First-principles data

LAK on r²SCAN geometries run on amorphous InGaZnO4 of low density (5.24 g/cm³), In atom (neighbours O at 2.07, 2.11, 2.16, 2.16 and 2.21 Å; nearest metal Ga at 2.99 Å; 7.29 Å from the defect) at an O vacancy holding one H (charge 0; as H on metal; the missing O was bonded to 1 In, 1 Ga and 1 Zn; nearest metals Ga at 1.7 Å, Zn at 1.9 Å, Zn at 2.9 Å, In at 3.1 Å and In at 3.6 Å) (remark: a learned potential made the glass; it may ionize in a larger cell) finished: N_s↑ − N_s↓ in the atom's PAW sphere = 0.004 electrons, l = 1 projected spin population in the atom's PAW augmentation sphere = 0.000 electrons, net spin of d character in the atom's projector augmented-wave sphere = 0.000 electrons
HSE06 on r²SCAN geometries run on a-InZnO (In:Zn = 2:1), In atom (neighbours O at 2.17, 2.17, 2.21, 2.21, 2.32 and 2.33 Å; H at 2.30 Å; nearest metal Zn at 3.21 Å; 2.3 Å from the defect) at interstitial H (charge 0; as H on metal; nearest metals Zn at 1.7 Å, In at 2.3 Å, Zn at 2.4 Å, Zn at 2.6 Å and In at 3.2 Å) (remark: a learned potential made the glass; the structure isn't a minimum in HSE06; this form is never the stable one in HSE06) finished: N_s↑ − N_s↓ in the atom's PAW sphere = -0.005 electrons, l = 1 projected spin population in the atom's PAW augmentation sphere = -0.002 electrons, net spin of d character in the atom's projector augmented-wave sphere = 0.005 electrons